Q: What does HSE06+D3(BJ)//r2SCAN+rVV10 give for a single Sb_ad on clean Al₂O₃(0001) (α phase) (remark: not checked against measurements)?
A: The adatom binding energy relative to the free atom (negative = bound) is -1.185 eV.

Task: estimate the HSE06 hybrid DFT result for a Si interstitial in α-arsenic(III) telluride (μi = μi(pure element) for every species) (remark: a lower state may be missing; the guest may have taken a host atom's site; not checked against measurements).
Answer: defect formation energy E^f for a mid-gap Fermi level 0.53 eV and ΔEf(q = +2) with the Fermi energy at the VBM -0.21 eV

Task: estimate the optB88-vdW//rev-vdW-DF2 result for SiHCl₃* → SiHCl₂* + Cl* over RuSi(110) in the CsCl structure type, Ru/Si-terminated, carrying 16.5 Ru/nm² (simulation cell of 0.97 nm² in the surface plane) (remark: the same calculation in rev-vdW-DF2 missed its lab check on clean surfaces' barriers; the program warned about an electronic state; the saddle is mainly another motion than the bond's breaking; the clean surface's value is doubtful; further bonds break past the saddle).
Answer: difference in gas-referenced transition-state energy between the covered and clean surfaces (covered − clean) -0.88 eV

Q: What does r2SCAN meta-GGA give for an O atom (bonded to 3 In and 1 Zn; 2.81 Å from the defect) at an O vacancy (charge 0; the missing O was bonded to 2 In, 1 Ga and 1 Zn; nearest metals Ga at 1.4 Å, In at 2.0 Å, In at 2.2 Å, Zn at 2.6 Å and Ga at 3.2 Å) in amorphous In-Ga-Zn-O (In:Ga:Zn = 3:1:1) (remark: not checked against measurements; a learned potential made the glass; it may ionize in a larger cell; with the core hole its sign may differ)?
A: The initial-state chemical shift of the O 1s binding energy from its mean in the defect-free film is 0.46 eV and the initial-state oxygen 1s core-electron binding energy minus that of the same atom without the defect is 0.06 eV.

Q: What does harmonic transition-state theory on rev-vdW-DF2 give for SiHI₂* → SiI₂* + H* on the Si/Ti-terminated C54-TiSi₂(131) surface (lattice parameters a < b < c) (remark: this method missed its lab check on barriers; a lower path, on which other bonds change too, may exist)?
A: The log10 k_fwd (s⁻¹) at 200 °C is 1.7, the log10 k_fwd (s⁻¹) at 300 °C is 3.8, the log10 k_fwd (s⁻¹) at 400 °C is 5.3 and the log10 of the site-normalized backward rate constant in s⁻¹ at unit coverages, 300 °C is 8.1.

Q: What does r2SCAN meta-GGA give for Ge_Sb at the Ga core of the 30° Shockley partial dislocation in GaSb (gallium(III) antimonide) (space group F4̄3m) (Burgers vector 1/6⟨112⟩, line along ⟨110⟩, glide plane (111), core structure: glide set, with its core atoms paired along the line, one defect per 17.3 Å of line)?
A: The nearest-neighbour distance of Ge in the bulk, charge state -1 is 2.46 Å and the Löwdin atomic charge on Ge in the bulk (q = -1) is -0.10 e.

Q: What does DD-PBE0 on HSE06 geometries give for a Sn dopant on an Al site in wurtzite aluminium nitride (space group P6₃mc) (charge 0, spin 1/2, about Cs symmetry, nucleus: Sn with 4 N at 2.10 to 2.16 Å, part of the defect and with the most spin) (remark: this charge is never the stable one; the isotropic part lacks core polarization)?
A: The isotropic ¹¹⁹Sn hyperfine coupling constant A_iso is -10711 MHz and the ¹¹⁹Sn dipolar hyperfine coupling T (A∥ = a_iso + 2T) is -110 MHz.

Task: estimate the HSE06 hybrid DFT result for an O interstitial neighboring substitutional S in diamond-cubic germanium (space group Fd3̄m) (lowest-energy structure taken separately for each charge).
Answer: variation in defect formation energy with Fermi level at the top of the valence band, charge state +1, isotropic volume change of -1.5% 121 meV, variation in defect formation energy with Fermi level at the top of the valence band, charge state +1, isotropic volume change of +1.5% -121 meV, E_f(ε) − E_f(0) for charge state q = +1 with EF at the VBM, biaxial strain ε = -2% in the (001) plane, most favorable orientation 269 meV, E_f(ε) − E_f(0) for charge state q = +1 with EF at the VBM, biaxial strain ε = +2% in the (001) plane, most favorable orientation -78 meV, ΔE_form (-1% strain, uniaxial stress ∥ [110], q = +1, EF at VBM, most stable orientation) 43 meV and ΔE_form (+1% strain, uniaxial stress ∥ [110], q = +1, EF at VBM, most stable orientation) -97 meV

Task: estimate the LAK on r2SCAN+rVV10 geometries result for Br_Se-substituted γ-InSe (R3m) at an Br fraction of 2% on the Se site, 3.4×10²⁰ cm⁻³ (bulk layered compound, periodically repeated neutral dopant, 3-fold In-coordinated site in the top half of its layer along z, undoped r2SCAN+rVV10 lattice parameters, site symmetry 3m, scalar-relativistic) (remark: the same calculation in HSE06 missed its lab check; another form is close in energy, and other methods may prefer it).
Answer: calculated change in Eg with doping (host-like valence edge to host-like conduction edge) -0.016 eV

Task: estimate the binary-encounter-Bethe (BEB) theory on G0W0 levels//ωB97X-D3(BJ) result for gaseous SiBr3I (name: tribromoiodosilane) (remark: not checked against measurements).
Answer: total electron-impact ionization cross section at 12 eV 1.10 Å², total electron-impact ionization cross section at 15 eV 4.72 Å², total electron-impact ionization cross section at 20 eV 10.2 Å², total electron-impact ionization cross section at 30 eV 16.6 Å², total electron-impact ionization cross section at 50 eV 20.6 Å² and total electron-impact ionization cross section at 70 eV 20.6 Å²

Q: What does HSE06 on r2SCAN geometries give for a Ga atom (bonded to 5 O; 3.84 Å from the defect) at an O vacancy with one H 2.8 Å away (charge -1; as H on metal; the missing O was bonded to 3 Ga; the metals nearest to the vacant site are Ga at 1.5 Å, Ga at 1.7 Å, Ga at 2.2 Å, Ga at 3.2 Å and Ga at 3.3 Å) in a-InGaO (In:Ga = 1:5) (remark: such values missed their lab check; a learned potential made the glass; metals trap two of the electrons, and in HSE06 such forms are almost never as stable as charge +1)?
A: The ⁷¹Ga quadrupolar coupling constant C_Q is 15.1 MHz.

Q: What does B3LYP-D4/C-PCM give for the transition state in the aqueous oxidation of the Si-H bond of Si(SiH3)3-H (a cluster model of silicon) by HO2⁻ (6 further explicit waters, etchant at 1 mol/L, one-step oxidation; at this point: Si-O forms, H-O forms, Si-H breaks and O-O breaks)?
A: The distance between the central Si and the leaving H is 1.581 Å, the magnitude of the imaginary vibrational frequency is 662 1/cm, the internuclear distance of the nascent Si–O bond is 1.815 Å and the angle of the bond being formed to the leaving-group bond is 59 degrees.

Task: estimate the r2SCAN meta-GGA result for Te-substituted AlN (P63mc, N-site dopant fraction 1.39%, dopant density 6.7×10²⁰ cm⁻³) (neutral dopant array, unrelaxed cell (undoped r2SCAN lattice), site symmetry m, SOC off) (remark: not checked against measurements; the valence band edge is ill-defined).
Answer: calculated mean energy of the second-lowest majority-spin impurity band in the gap above the valence band edge 3.83 eV, calculated minimum energy of the second-lowest majority-spin defect band within the gap, measured from the valence-band edge 3.72 eV, calculated top of the second-lowest in-gap impurity band (majority spin) vs. VBM 3.87 eV, filling of the second-lowest spin-majority impurity band within the gap 100 %, on-site Te contribution to the second-lowest majority-channel impurity band in the forbidden gap 0.0 % and contribution from atoms neighbouring the Te impurity to the second-lowest-lying majority-spin defect band in the gap 24 %

Task: estimate the binary-encounter-Bethe (BEB) theory on G0W0 levels//ωB97X-D3(BJ) result for gaseous GeH2(AsH3) (name: (arsine)dihydridogermanium) (remark: this method missed its lab check).
Answer: maximum total electron-impact ionization cross section 10.9 Å²

Q: What does LAK on r2SCAN geometries give for In2O3 (Ia-3) with Br on 1.04% of the O sites (4.8×10²⁰ cm⁻³) (periodic array of neutral dopants, at the undoped r2SCAN lattice, no spin-orbit coupling) (remark: the same calculation in HSE06 missed its lab check)?
A: The rigid-band blue shift of the absorption edge of the undoped host at the same electron density is 0.821 eV, the m*_opt (undoped host, rigid bands, same electron concentration) is 0.335 m₀ and the unscreened free-carrier plasma energy from rigid filling of the undoped host's conduction bands to the same electron concentration is 1.40 eV.

Task: estimate the HSE06 hybrid DFT result for a Bi dopant on a Pb site in galena (lead sulphide) (space group Fm3̄m) (μi = μi(pure element) for every species) (remark: not checked against measurements).
Answer: defect formation energy E^f for a mid-gap Fermi level 0.56 eV, stable charge state q at midgap EF 1 e and ΔEf(q = +1) with the Fermi energy at the VBM 0.15 eV

Q: What does r2SCAN meta-GGA give for a free-standing 2.84 nm thick (10-10) film of Ni2Al3 (space group P-3m1) (25 atomic layers, both faces Al-terminated)?
A: The relaxed interlayer spacing d_1,2 (layers numbered from the top) is 1.076 Å, the relaxed interlayer spacing d_2,3 (layers numbered from the top) is 1.177 Å and the relaxed interlayer spacing d_3,4 (layers numbered from the top) is 1.123 Å.

Q: What does r2SCAN meta-GGA give for the (100) surface of Cu3Sn (space group Pmmn) (D0a structure, axes b < c < a, 16.4 Å slab, relaxed in the 1×1 cell, cut between atomic planes 1.35 Å apart, with Cu and Sn outermost on one side and Cu on the other, on the side cut with Cu outermost, for the Cu atom 0.02 Å below the outermost atom)?
A: The outward displacement from the ideal bulk position is -0.26 Å, the in-plane shift Δr∥ from the bulk lattice site is 0.06 Å, the q_Bader is -0.08 e and the minimum Cu-Cu distance is 2.5 Å.

Q: What does rev-vdW-DF2 give for volume diffusion of thorium in iridium (remark: the same calculation in r2SCAN missed its lab check)?
A: The substitutional Th energy relative to the most stable Th site there is 0.00 eV and the ΔE(Th_Ir–V_Ir) vs. the lowest-energy Th configuration there is 0.69 eV.

Q: What does DFT-LDA give for monolayer NbOF₂ in the NbOI₂ structure (undistorted form, lattice and atoms fully relaxed) (remark: not checked against measurements; rough, as the gap is nearly or fully closed; it has no polar well)?
A: The energy relative to the polar phase is 0.0 meV per 8-atom cell.

Task: estimate the r2SCAN+rVV10 on r2SCAN geometries result for an additional rhodium atom in the amorphous ZrO₂ matrix (net charge 0, mean of per-cell minimum-energy sites) (remark: not checked against measurements; a learned potential made the glass).
Answer: insertion energy relative to bulk Rh 2.17 eV and insertion energy relative to an isolated Rh atom -3.61 eV

Task: estimate the r2SCAN meta-GGA result for an O atom (bonded to 1 In and 2 Ga at 1.82 to 2.13 Å) in amorphous InGaZnO₄ generated with a cooling rate of 3 K/ps (pristine structure from quench run 6) (remark: such values missed their lab check; a learned potential made the glass).
Answer: NQCC C_Q for ¹⁷O 5.96 MHz and ηQ 0.11

Q: What does rev-vdW-DF2 give for Pd_Ni in NiSi₂(111) (Si-terminated, site depth 0.7 Å) (remark: this method missed its lab check on pure metals)?
A: The substitution energy of Pd for Ni relative to solid Pd and ferromagnetic bulk Ni is 0.42 eV and the energy change on moving the impurity to this site from an equivalent site 3.8 Å below the surface is -0.23 eV.

Task: estimate the r2SCAN+rVV10 result for the reaction O-WCl5* + NH3 → O-WCl4(NH2)* + HCl (co-reactant's ligand exchange; following O-H* + WCl6 → O-WCl5* + HCl; the grafted W is bonded to one O of the surface) on α-cristobalite SiO2(101) with 4.9 single silanols per nm² (1.63 nm² cell).
Answer: zero-point energy correction to the activation barrier from the adsorbed state 0.00 eV, ΔE_ZPE of the TS, referenced to infinitely separated reactants 0.07 eV, zero-point energy correction to the adsorption energy before reaction 0.08 eV and zero-point energy correction to the reaction energy (separated reactants to separated products) -0.06 eV